Computed values

| Crystal | Case | Theory | Remark | Isotropic ⁷³Ge hyperfine coupling a [MHz] | Axial ⁷³Ge hyperfine coupling b (A∥ = a + 2b) [MHz] |
|---|---|---|---|---|---|
| tetragonal GeO2 | As on the Ge site neighboring an O-site vacancy, charge 0, spin 1/2, about Cs symmetry, nucleus: Ge with 5 O at 1.87 to 1.96 Å, with the most spin | DD-PBE0 on HSE06 geometries | this charge is never the stable one; the isotropic part lacks core polarization | -716 | -12.9 |
| diamond-cubic Ge | substitutional Ta dopant, at the measured lattice, charge -1, spin 1, about Td symmetry, nucleus: Ge with 4 Ge at 2.44 to 2.45 Å, 6.19 Å from the atom with the most spin, mean of 12 alike | PBEsol on HSE06 geometries | the isotropic part lacks core polarization | -0.61 | -0.10 |